Simulation summary

* clean Al(111) surface, surface Al atom (bonded to 9 Al, and to W of the adsorbate; 0.1 Å above the adsorbate-free surface's top heavy atom; one of 3 alike) beside the adsorbed product of the step W(CO)6 → W(CO)5* + CO*, coverage 0.91 per nm²: r2SCAN+rVV10 (remark: the product may have lower forms) Al-Al bond length (min) 2.82 Å, largest bonded Al–Al distance 2.94 Å, surface–adsorbate Al–W bond length 3.03 Å